DFT results

| Formula | Case | Theory | Remark | Result |
|---|---|---|---|---|
| InGaZnO4 (amorphous, quench rate = 3 K/ps) | O atom (bonded to 1 In, 1 Ga and 2 Zn; 3.06 Å from the defect) at interstitial H (charge -1; as H on metal; nearest metals Zn at 1.8 Å, In at 2.0 Å, In at 2.4 Å, Ga at 2.7 Å and Ga at 2.7 Å) | HSE06 on r2SCAN geometries | such values missed their lab check; a learned potential made the glass; usually not the lowest form at this charge | NQCC C_Q for ¹⁷O -2.54 MHz |
| a-SiO2 with 4.1 OH/nm² | etch step (*O)3SiF + HF(g) → (*O)2SiF2 + *OH (HF breaking the Si-O back bond), one Si at the site coordinated before the step to F at 1.59 Å and O at 1.60, 1.63 and 1.63 Å, 1.45 nm² simulation cell | r2SCAN+rVV10 | not checked against measurements; one patch of a glass that a learned potential made; one site of one small amorphous model; the reference surface relaxed to a lower form; the surface is metastable, as it has a lower form | adsorption energy before reaction (negative if bound) -0.58 eV; product energy with respect to the separated reactants -1.13 eV; best-site reaction energy, ΔEr, with the separated reactants as the zero of energy -1.66 eV |